DFT results

- Zn4NaP3 (space group R-3m), carriers: holes, per-atom: 0.1: DFT-PBEsol superconducting temperature with 0.1 holes per atom 0.6 K, superconducting temperature by anisotropic theory with 0.1 holes per atom 0.6 K, electron-phonon coupling λ with 0.1 holes per atom 0.42, logarithmic mean energy of the phonons that couple with 0.1 holes per atom 11.0 meV